Computed values

MS-B86bl run on L12 Pt3Ge (space group Pm-3m) finished: theoretical band gap = 0.00 eV
SevenNet-0 (machine-learned potential) run on Ag2CuAl2 (space group I4/mmm) finished: formation energy = -0.06 eV/atom
DFT (PBEsol) run on Rb3NbO4 (space group I-42m) finished: hole mass (harmonic mean over directions) = 3.443 m_e, shear modulus (Hill average) = 8.91 GPa, Young's modulus (Hill average) = 24.42 GPa, elastic constant C11 = 42.39 GPa, elastic constant C12 = 24.71 GPa
HSEsol run on CrMoP2 (space group P-6m2), P-6m2 order with 6% unlike pairs finished: theoretical band gap = 0.00 eV
r2SCAN meta-GGA run on KBaSb (space group P-62m) finished: elastic Debye temperature = 176.4 K
r2SCAN meta-GGA run on cubic stannic oxide (space group Pa-3) finished: formation energy = -1.81 eV/atom [experiment: SnO2 (rutile, P42/mnm): formation enthalpy -138.8 kcal/mol]
EAM (force field) run on FeCo2Al3 (space group I4/mmm) finished: volume = 13.1 Å³/atom
DFT-LDA run on MnPd (space group P4/mmm) finished: magnetic moment = 0.00 μB/atom
HSE06 hybrid DFT run on CoCu3 (space group Cmcm), spins parallel (remark: doubtful) finished: magnetic moment = 0.52 μB/atom
revTPSS run on Ba2As2O7 (space group C2/m) (remark: doubtful: it includes the strain energy of another functional's geometry) finished: formation energy = -2.01 eV/atom
HSE06 hybrid DFT run on Sr3Zn3SeTeS4 (space group C2) finished: theoretical band gap = 2.11 eV
vdW-DF2 run on ordered Cd0.25Hg0.75S0.625Se0.375 (space group P3m1) finished: volume = 30.9 Å³/atom
SevenNet-l3i5 (machine-learned potential) run on RuAsP (space group P2/m) finished: formation energy = -0.47 eV/atom
HSE06+BSE run on Na2HfF6 (sodium hexafluorohafnate) (space group Immm) finished: binding energy of the lowest direct exciton = 2.863 eV, energy of the lowest bright exciton = 6.329 eV, refractive index at 589 nm with excitons = 1.534
DFT (PBEsol) run on InGa2 (space group I4/mmm) finished: elastic constant C11 = 56.97 GPa, elastic constant C12 = 55.95 GPa, elastic constant C13 = 52.15 GPa, elastic constant C33 = 51.06 GPa, elastic constant C44 = 8.76 GPa
r2SCAN+D3(BJ) run on Sn3Pt2S7Se3 (space group P3m1) finished: hole mass (harmonic mean over directions) = 1.778 m_e
r2SCAN meta-GGA run on Bi4SSe5 (space group C2/m) finished: lattice constant a = 18.36 Å, lattice constant b = 4.164 Å, lattice constant c = 8.242 Å, density = 6.833 g/cm³, mean distance to the nearest neighbour = 2.766 Å, β of the conventional cell = 103.1 °
PET-OMat-S (machine-learned potential) run on V3Cr3Ge2 (space group R32) finished: formation energy = -0.27 eV/atom
DFT (PBEsol) run on YScGa2N4 (space group I-4m2) finished: volume = 11.4 Å³/atom
HSE06+D3(BJ) run on C10H6Cl2N2O4 (space group P-1), +1% biaxial strain in the (001) plane (remark: doubtful: the cell isn't fully relaxed) finished: theoretical smallest direct gap = 2.466 eV, energy relative to the unstrained cell = 0.260 meV/atom, mean in-plane stress, positive in tension = 0.070 GPa
PET-OMAD-S (machine-learned potential) run on VGaSe2 (space group R-3m) finished: volume = 19.7 Å³/atom
r2SCAN meta-GGA run on Sr2FeZnO6 (space group Fm-3m) finished: density of states within about 0.2 eV of the Fermi level = 0.417 states/eV per atom, spin polarisation near the Fermi level = -92.75 %, largest spin moment on one atom = 2.498 μB
PBEsol+SOC run on FeGaAl (space group Pmmm) finished: density of states within about 0.2 eV of the Fermi level = 0.729 states/eV per atom, largest spin moment on one atom = 0.002 μB
rSCAN run on rock-salt niobium mononitride, at 1.5 GPa (remark: doubtful) finished: density of states within about 0.2 eV of the Fermi level = 0.431 states/eV per atom
HSE06 hybrid DFT run on AlSe2 (space group P1) finished: bulk modulus = 18 GPa
r2SCAN meta-GGA run on Pb2HfNbO6 (space group I4/mmm) finished: density of states within about 0.4 eV of the Fermi level = 0.386 states/eV per atom
DFT-LDA run on Cr7Si (space group Pm-3) finished: density of states within about 0.2 eV of the Fermi level = 0.922 states/eV per atom, shear modulus (Hill average) = 126.5 GPa, Young's modulus (Hill average) = 330.7 GPa, elastic constant C11 = 522.6 GPa, elastic constant C12 = 166.3 GPa, elastic constant C44 = 100.3 GPa
DFT (PBEsol) run on SrLa2SnO6 (space group R3) finished: volume = 15.6 Å³/atom
DFT (PBEsol) run on Mn3Co4Ge (space group Cmcm) (remark: doubtful: it relaxed to a cell whose proportions differ from the given one's by over 8%) finished: magnetic moment = 1.62 μB/atom
DFT-LDA run on Zn2CrS4 (space group Aem2) (remark: doubtful: it includes the strain energy of another functional's geometry) finished: formation energy = -0.47 eV/atom
r2SCAN meta-GGA run on RhPd5 (space group Cmmm) finished: density of states within about 0.2 eV of the Fermi level = 1.953 states/eV per atom, shear modulus (Hill average) = 54.69 GPa, Young's modulus (Hill average) = 150.3 GPa, Poisson's ratio (Hill average) = 0.374, longitudinal speed of sound in a polycrystal = 4.774 km/s, transverse speed of sound in a polycrystal = 2.140 km/s
HSE06 hybrid DFT run on Ba2LaNbO6 (space group C2/m), +1.5% shear strain between [010] and [100] finished: theoretical smallest direct gap = 4.735 eV, energy relative to the unstrained cell = 0.352 meV/atom, shear stress = 0.471 GPa